DFT results

Crystal; System; Method; min. d(Zr–H), adsorbate Zr to surface H [Å]; Shortest H···Cl hydrogen-bond distance (surface N-H donor) [Å]; Largest change in d(Zr–Cl) from the free to the adsorbed molecule [Å]
ZrCl₄ on β-Si₃N₄(0001) with 6.0 Si-H and 6.0 NH per nm²; associative (non-dissociative) adsorption at 0.67 nm⁻²; r²SCAN+rVV10; 2.30; 2.57; 0.051